Simulation summary

Crystal  Symmetry  System  Method  Theoretical smallest direct gap [eV]
BeHSbSr  P3m1  -  r²SCAN+D3(BJ)-ATM  2.414
ordered Rb2Se0.5Te0.5(11-20) surface  R-3m  8.7 Å film  N12-SX  2.192
F6InTiTl(010) surface  Cm  12.1 Å film  HISS  3.904
Hf2S4Te2Zr  C2/m  -  HSE12s+SOC  0.657
PSb2Y3(100) surface  I4/mmm  4.2 Å film  LDA  0.885
Hf3TiS5Se3  Cm  sheet, 1 layer  HSEsol  1.207
ordered Rb0.5K0.5AgTe(11-20) surface  P-3m1  11.8 Å film  HSE12s  2.045
LaAuAsH  P3m1  (11-20) surface, 6.5 Å film  sX-LDA  1.185